Computed values

compound; space group; case; measured; theory; modulus of rigidity (G) [GPa]; Young's modulus (Y) [GPa]
AlMoO3; P21/m; -; -; r2SCAN+U; 62; 160
Co2TeO6; P-31m; -; -; r2SCAN+rVV10; 54; 132
LaCo2Cu3; P6/mmm; -; -; r2SCAN; 45; 118
Fe5Be6Zn2; R-3m; -; -; PBEsol; 110; 267
Mg6FeRu3; R32; -; -; r2SCAN; 48; 124
nickel chromate (NiCrO4); Cmcm; -; -; r2SCAN; 57; 140
NiCoMnMo4B7N7Se2S6Cl6; P-3; -; -; r2SCAN+rVV10; 32; 81
Nb4VCo3N; R-3m; -; -; PBEsol; 93; 249
CaAuSb; F-43m; -; -; r2SCAN+rVV10; 33; 85
Li2VN2; P42/nmc; -; -; r2SCAN; 67; 167
Ti3Mn3Ge2Si; P-62m; -; -; r2SCAN; 83; 202
ordered Sn0.5Ge0.5; Pnnm; -; -; r2SCAN; 36; 88
V9Cr3Ni4; P-42m; -; -; PBEsol; 106; 272
SbAsTe2Se; R3m; -; -; r2SCAN+rVV10; 21; 52
BaGa2GeSiO8; C2/c; no spin; -; r2SCAN; 29.6; 79
Mg12Cd2Zn4Ni3O21; Cm; -; -; r2SCAN+U; 101; 254
perovskite CdVO3; Pnma; -; -; r2SCAN+U; 93; 242
MnAlB3O7; C2/m; -; -; r2SCAN+U; 100; 258
Mg4Ru2O9; P-3c1; -; -; r2SCAN; 87; 222
CoZn2Sn; P42/mnm; -; -; PBEsol; 50; 129
Ni3Mo8N12; P-31m; -; -; r2SCAN; 179; 448
Fe6NiRh4Ga; Pmmm; -; -; r2SCAN; 90; 234
Mn3N4; P-3m1; -; -; r2SCAN+rVV10; 37; 97
Cu2NiAlSe4; I-4; -; -; r2SCAN; 26; 69
Ca3IrO6; P21/c; -; -; r2SCAN; 62; 160
B2O3; Cmcm; -; B2O3 (amorphous, glass): shear modulus 6.55 GPa (298 K), Young's modulus 17.4 GPa (ultrasonic); r2SCAN+rVV10; 47.3; 113
Zr2Mn3Au; P63/mmc; -; -; r2SCAN; 78; 190
Fe6H; C2/m; -; -; r2SCAN; 66; 175
CuTiO3; Cc; -; -; r2SCAN+U; 54; 146
TaFe4P2; P42/mnm; -; -; r2SCAN; 53; 145
ordered CdTe0.25Se0.75; P-4m2; -; -; r2SCAN+rVV10; 14; 39
Ba3MnAsF5; P63mc; -; -; r2SCAN+U; 27; 71